Calculations on the (0001) surface of NaZnP [P63/mmc] with r²SCAN yield an E_vac − E_VBM of 2.07 eV.

Calculations on the (0001) surface plane of Sn2Sb2Se5 [P-3m1] with r2SCAN+rVV10 yield an E_vac − E_VBM of 5.34 eV.